HSE run on hexagonal Mg3Ir2PdIn3 (P-62m) finished: calculated E_g = 0.00 eV
HISS run on tetragonal hafnium oxide, biaxially strained by -2.4% in the (100) plane finished: calculated E_g = 7.03 eV; vs observed: unstrained HfO2 (monoclinic, P21/c): band gap 5.7 eV
GGA-PBEsol run on rhombohedral CdY2SiO6 (R-3) (remark: without LO-TO splitting) finished: ω_max(Γ) = 717 cm^-1
GGA-PBEsol run on rhombohedral lithium aluminum disulfide (R-3m) (remark: without LO-TO splitting) finished: ω_max(Γ) = 469 cm^-1
MACE-MPA-0 (machine-learned potential) run on ScMnFeCo3 (R3m) finished: atomic volume = 13.3 Å3/atom
r2SCAN+D4 run on trigonal InAl2N3 (P3m1), biaxially strained by +0.75% in the (10-10) plane finished: calculated direct gap E_g,dir = 1.311 eV
r2SCAN+D3(BJ) run on monoclinic BaBi2O4 (C2/m), under 1.5 GPa finished: maximum first-shell bond length around bismuth = 2.310 Å, ΔV/V_0 = -5.162 %
r²SCAN run on orthorhombic MgCd3SeTe3 (Amm2) finished: S-wave velocity of the polycrystalline material = 1.656 km s⁻¹, Θ_D (elastic) = 172.4 K
optB86b-vdW run on monoclinic Ca2N2F (C2/c), biaxially strained by -2% in the (001) plane finished: density of states N(E) averaged over approximately E_F ± 0.2 eV = 0.293 states/eV per atom
vdW-DF-cx run on orthorhombic MgHg2Se2Te (Imm2) finished: ΔE_f = -0.49 eV/atom
r²SCAN run on tetragonal Al2BP3 (I-4m2) (remark: without LO-TO splitting) finished: ω_max(Γ) = 649 cm^-1
HSE run on tetragonal Ca5Mg (P4/mmm) (remark: doubtful: it includes the strain energy of another functional's geometry) finished: ΔE_f = -0.02 eV/atom